Computed values

## AsSeCl, two-dimensional structure
HSE06 results
ionization energy: 6.34 eV

## ScAgP2Se6 in P-31c, two-dimensional structure, 4 layers
r2SCAN+D3(BJ)-ATM results
cleavage energy: 0.25 J/m2

## TiGaAl in I41/amd, neutral titanium on the gallium site (Ti_{Ga}), 24-atom cell, from the pure elements
PET-OMAD-S (machine-learned potential) results
defect formation energy: 0.54 eV

## LaRhSn3 in I4mm, neutral lanthanum vacancy defect (v_{La}), 25-atom cell
r²SCAN results
density of states within about 0.4 eV of the Fermi level: 0.378 states/eV per atom

## Hf3VS8 in P2/m, neutral S vacancy (site 3 of 4), 24-atom cell
r2SCAN+D3(BJ) results
remark: doubtful
net spin moment of the cell: 1.432 μB

## pyrite-type SiN2, platinum on the silicon site (Pt_{Si}), 1 in 8
LAK results
remark: doubtful: it includes the strain energy of another functional's geometry
substitution energy: 4.17 eV

## Al2SnWO8 in Cm, antimony on the tin site (Sb_{Sn}), 1 in 4
PBEsol results
remark: doubtful: the moment doesn't fit the electron count, so bands are partly filled on this k-mesh
net spin moment of the cell: 0.579 μB
largest spin moment on one atom: 0.184 μB

## In3SbTe2 in P-3m1, P substituting for Te, 1 in 8
LDA results
density of states within about 0.4 eV of the Fermi level: 0.371 states/eV per atom

## ordered Sn0.5Ge0.5Te in C2, thallium on the tin site (Tl_{Sn}) (site 2 of 3), 1 in 9
WC results
remark: doubtful: it includes the strain energy of another functional's geometry
substitution energy: -0.10 eV

## TaNb2 in Cmmm
PBEsol results
volume: 17.6 Å³/atom

## Zr5Pb3O in P63/mcm, neutral lead vacancy defect (v_{Pb}), 36-atom cell
LAK results
density of states within about 0.4 eV of the Fermi level: 0.562 states/eV per atom

## Si5C in P-3m1, neutral carbon vacancy defect (v_{C}), 36-atom cell
LDA results
density of states within about 0.4 eV of the Fermi level: 0.174 states/eV per atom